NiIn5 (I4/mcm), neutral vacancy on the In sublattice (10-fold site), 24-atom simulation cell, In-rich chemical potentials / LDA (remark: doubtful: it includes the strain energy of another functional's geometry) / energy of formation: 0.8 eV
Cd4AsSe2I (I-42m), neutral vacancy on the I sublattice, relative to the pure elements, supercell of 32 atoms / WC (remark: doubtful: it includes the strain energy of another functional's geometry) / energy of formation: 2.9 eV
Ti3Ir4In (P4/mmm), neutral Ti vacancy (site 3 of 3), 32-atom cell, from the pure elements / HSE06 (remark: doubtful: it includes the strain energy of another functional's geometry) / energy of formation: 3.5 eV
LiSr2AgO4 (P4/mmm), neutral vacancy on the O sublattice, relative to the pure elements, supercell of 32 atoms / r2SCAN / energy of formation: 2.2 eV